We ran HISS+SOC on SrSnF6 (Fm-3m) and found that its calculated band gap is 9.31 eV.
We ran PBEsol on a (0 0 1)-oriented AuAgIn surface (P4/nmm) (8.7 Å thick film) and found that its work function is 4.62 eV.
When a neutral vacant Fe site in FeCo2 (P4/mmm) (24-atom cell, Co-rich growth conditions) is calculated with PET-OMat-S (machine-learned potential), the formation energy is 1.66 eV.
We ran PBEsol on a (1 1 0)-oriented ordered Ba0.5Ca1.5Ge surface (Pmc21) (4.3 Å thick film) (remark: doubtful) and found that its work function is 2.25 eV.
When Tl substituting for Sn (next to 4 Si) in Sn3Ge3Si2 (Pmm2) (1 in 12) is calculated with LDA (remark: doubtful: it includes the strain energy of another functional's geometry), the substitution energy is 0.73 eV.
We ran HSE06+D3 on a sheet of PtSSe (R-3m) (2 layers) and found that its calculated smallest direct gap is 2.158 eV.
When a freestanding sheet of Sb2SeTe2 (P-1) (2 monolayers) is calculated with PBEsol+D3(BJ), the ionization energy is 4.97 eV.
When CdIn7Se8 (Cm) (large pair separation) is calculated with PET-OMat-S+D3(BJ) (machine-learned potential), the interaction energy of the pair (negative for attraction) is 0.321 eV.
We ran PBEsol on a (0 0 1)-oriented cadmium metagermanate perovskite surface (Pnma) (10.5 Å thick film) and found that its ionization energy is 6.70 eV.
When a F-for-O substitution in Ca4AsBiO (I4mm) (1 in every 5 substituted) is calculated with WC, the calculated widest gap near the Fermi level is 1.179 eV and the calculated gap between filled and empty levels is 0.000 eV.
When a neutral vacant In site (site 1 of 3) in ordered In0.6Ga0.4N (R3m) (30 atoms/cell) is calculated with HSE06 (remark: doubtful), the calculated widest gap near the Fermi level is 0.643 eV.
We ran HISS on a (1 1 0)-oriented Pt5Au surface (P4/mmm) (7.9 Å thick film) and found that its work function is 5.69 eV.
We ran r2SCAN+SOC on a (1 0 0)-oriented TaZn8 surface (I4/mmm) (8.2 Å thick film) and found that its work function is 4.23 eV.
We ran PBEsol on barium bismuth oxide (P-1) and found that its lattice constant a is 6.115 Å, its lattice constant b is 6.115 Å and its lattice constant c is 6.147 Å.
When Ni2InSn2 (Pmmn) is calculated with rev-vdW-DF2 (remark: doubtful: it includes the strain energy of another functional's geometry), the formation energy is -0.15 eV/atom.
When scheelite-type barium molybdate(VI) is calculated with HSE06, the calculated widest gap near the Fermi level is 5.595 eV and the calculated gap between filled and empty levels is 5.595 eV. When BaMoO4 (I41/a) is measured, the optical gap is 4.5 eV (scheelite, powder, ball-milled 5 h at 500 rpm, crystallite size 24 nm, UV-Vis absorption).